A Ti atom (in Cl3Ti; bonded to 3 Cl, and to 2 O of the surface) of the adsorbed product of the step TiCl3* → TiCl2* + Cl* (earlier: TiCl4 dissociates at its bond to Cl) on clean monoclinic ZrO2(-111) surface (adsorbed at an areal density of 0.75/nm²) was studied in r²SCAN+rVV10 (remark: the product may have lower forms), where its shortest bond length Ti-Cl equals 2.21 Å, its longest bond length Ti-Cl equals 2.97 Å, its shortest bond length Ti-O (to the surface) equals 1.77 Å, its longest bond length Ti-O (to the surface) equals 1.80 Å and its height above the adsorbate-free surface's top heavy atom equals 1.2 Å.